DFT results

a-InGaZnO4 (cooled at 3 K/ps) with interstitial H, mean over sites; HSE06 (remark: a learned potential made the glass; not checked against measurements; only 11 of 32 sites gave a value; in r2SCAN it would probably ionise first at some sites; a larger cell would probably lower r2SCAN's barrier at most sites); lowest single-hop barrier (charge -1, from H on metal to a hydroxyl) 1.16 eV